DFT results

We ran r2SCAN meta-GGA on Ga2SiTe (P-4m2) and found that its mass per unit volume is 4.76 g cm⁻³, its energy relative to competing phases is 37 meV/atom and its energy of cohesion is 3.34 eV per atom. We ran the Bethe-Salpeter equation for an X-ray absorption spectrum (on r2SCAN's bands) on stannite-type InZn₂CuS₄ and found that its S K-edge XANES first-peak cross section (BSE) is 0.23 Mb. When VNa₅O₅ (#57) is calculated with r2SCAN meta-GGA, the phonon thermal conductivity κph in the direction where it is highest, from the Boltzmann equation with r2SCAN at 300 K is 2.16 W/m·K. When MoSeS (#164) is calculated with full matrix elements in PBEsol, on HSE06's bands, the electron mobility μe (full matrix elements) is 77 cm²/(V s). When Ca3MgH2 (Cmcm) is calculated with r2SCAN meta-GGA, the mass per unit volume is 1.66 g cm⁻³, the energy relative to competing phases is 27 meV/atom, the energy of cohesion is 2.45 eV per atom and the density of states at the Fermi level is 0.50 per eV per atom. When BiZn2O2(PO4) (Pnma) is calculated with DD-RSH-CAM with spin-orbit coupling, the computed energy gap is 5.84 eV. When FeLaTeO₆ (#163) (temperature: 300) is calculated with Boltzmann equation in PET-OMat, on a structure that the potential relaxed and DFT didn't (remark: without scattering by spins), the b-axis lattice thermal conductivity at 300 K (machine-learned interatomic potential, phonon BTE) is 6.06 W/m·K and the lattice thermal conductivity κL in the c direction at 300 K from the phonon BTE with a machine learning interatomic potential is 5.16 W/m·K. When Sn₂Pb₂Rb (#139) is calculated with r2SCAN+rVV10, the mean atomic volume is 34.7 Å^3/atom.